Calculated properties

CHGNet 0.3.0 (machine-learned potential) gives B2O6PdSi (R-3) a frequency of the lowest Γ-point optical mode (negative values denote imaginary frequencies) of 143.8 1/cm. PET-OMat-S (machine-learned potential) gives NOTi4 (I4_1md) a frequency of the lowest Γ-point optical mode (negative values denote imaginary frequencies) of -56.64 1/cm. r2SCAN meta-GGA predicts that Mg3GaN3 (P63/mmc) has a frequency of the lowest Γ-point optical mode (negative values denote imaginary frequencies) of 21.57 1/cm. Stillinger-Weber (force field) predicts that Cd3HgS2Se2 (R3m) has a frequency of the lowest Γ-point optical mode (negative values denote imaginary frequencies) of 46.41 1/cm. DFT-LDA predicts that Cl6GeMn2 (P-31m) has a frequency of the lowest Γ-point optical mode (negative values denote imaginary frequencies) of 50.85 1/cm. DFT-LDA predicts that FHLa2Se2 (P-6m2) has a frequency of the lowest Γ-point optical mode (negative values denote imaginary frequencies) of 91.44 1/cm. PET-OMat-S (machine-learned potential) gives WPt4Ag3 (I4/mmm) a frequency of the lowest Γ-point optical mode (negative values denote imaginary frequencies) of 74.86 1/cm. MACE-MPA-0 (machine-learned potential) predicts that CoCuH6K2 (P-3m1) has a frequency of the lowest Γ-point optical mode (negative values denote imaginary frequencies) of 85.09 1/cm. BEEF-vdW gives BaCs2Te4Zn2 (C2/m) a frequency of the lowest Γ-point optical mode (negative values denote imaginary frequencies) of 35.36 1/cm. MACE-MPA-0 (machine-learned potential) gives MgPbS4Sn2 (Cmmm) a frequency of the lowest Γ-point optical mode (negative values denote imaginary frequencies) of 33.67 1/cm. DFT (PBEsol) gives Ge2SnTiO6 (Fm-3m) a frequency of the lowest Γ-point optical mode (negative values denote imaginary frequencies) of -262.9 1/cm. MACE-MPA-0 (machine-learned potential) gives Ge3H3LuO6 (R3m) (remark: doubtful: it relaxed to a cell whose proportions differ from the given one's by over 8%) a frequency of the lowest Γ-point optical mode (negative values denote imaginary frequencies) of -115.6 1/cm. DFT-LDA gives FeNiAl2 (P4/mmm) (remark: doubtful: differences from other cells or methods may come from unequal k-meshes, smearings or other settings) a frequency of the lowest Γ-point optical mode (negative values denote imaginary frequencies) of 202.4 1/cm. DFT (PBEsol) predicts that AgBaLiSe2 (Cmme) has a frequency of the lowest Γ-point optical mode (negative values denote imaginary frequencies) of -191.5 1/cm, a mean high-frequency relative permittivity of 7.778 and a directionally averaged long-wavelength refractive index of 2.789. r2SCAN+D3(BJ) gives Nb5O2 (I4/mmm) a frequency of the lowest Γ-point optical mode (negative values denote imaginary frequencies) of 74.87 1/cm. MACE-MPA-0 (machine-learned potential) gives SrHg2Ga2 (P4/nmm) a frequency of the lowest Γ-point optical mode (negative values denote imaginary frequencies) of 14.15 1/cm. PET-OMat-S (machine-learned potential) predicts that Ni5Pd3 (P4/mmm) has a frequency of the lowest Γ-point optical mode (negative values denote imaginary frequencies) of 71.82 1/cm. BEEF-vdW predicts that RhTa (P2_1/m) has a frequency of the lowest Γ-point optical mode (negative values denote imaginary frequencies) of 72.93 1/cm. DFT (PBEsol) predicts that AuBe5-type Ni5U has a frequency of the lowest Γ-point optical mode (negative values denote imaginary frequencies) of 90.62 1/cm. PET-OMat-S (machine-learned potential) gives CrFe3 (P-6m2) a frequency of the lowest Γ-point optical mode (negative values denote imaginary frequencies) of 116.7 1/cm. HISS predicts that F6TlU (R-3) (remark: doubtful) has a frequency of the lowest Γ-point optical mode (negative values denote imaginary frequencies) of 24.29 1/cm. PET-MAD-S 1.6 (machine-learned potential) predicts that MgSb2SrZn (Cmc2_1) has a frequency of the lowest Γ-point optical mode (negative values denote imaginary frequencies) of 55.60 1/cm. PET-MAD-S 1.6 (machine-learned potential) gives Ga2La (P6/mmm) (ε_biax = -1.2% in the (11-20) plane) a frequency of the lowest Γ-point optical mode (negative values denote imaginary frequencies) of -60.71 1/cm. vdW-DF2 gives HfIrSi (Pnma) a frequency of the lowest Γ-point optical mode (negative values denote imaginary frequencies) of 60.17 1/cm.